YVB4 in P6/mmm, #191 / SCAN / volume: 10 Å³ per atom